At the PBEsol level, Ti2PtAl3 intermetallic (Cmmm, orthorhombic) shows a formation enthalpy of -0.7 eV/atom. According to HSE06, the titanium indium germanide Ti2InGe (P4/mmm, tetragonal) (remark: doubtful: it includes the strain energy of another functional's geometry) has a formation enthalpy of -0.4 eV/atom. At the HSE06 level, BaLaBiZrO6 (R3, rhombohedral) shows an atomic volume of 17 Å^3/atom. Experiment gives CaCO3 (calcite, R-3c) a density of 2.71 g/cm³ (at STP). According to HSE06, post-aragonite CaCO3 (Pmmn) has a calculated density of 3.073 g/cm3, a mean nearest-neighbour distance of 1.515 Å, an a-axis lattice constant of 4.923 Å, a b-axis lattice constant of 5.103 Å, a lattice parameter c of 4.306 Å and a mean Ca-site bond distance (CN = 16) of 2.811 Å.